First-principles data

compound  symmetry  method  remark  excess enthalpy over a mechanical mixture of Cm Ge3Si2 and Cm Ge3C2 [meV/atom]
Ge6SiC3  Cm  PBE+D3(BJ)  doubtful: it includes the strain energy of another functional's geometry  -20.17